Q: What does B3LYP-D4/C-PCM with no outer waters give for [Al(C$_{8}$H$_{4}$O$_{4}$)(H$_{2}$O)$_{4}$]⁺(aq) (octahedral, singlet, ligand bound by 2 carboxyl O; ligand, in any protonation state: phthalate)?
A: The O-H bond length of the most positive H is 0.972 Å, the zero-point energy is 551.9 kJ/mol and the coordination number of Al is 6.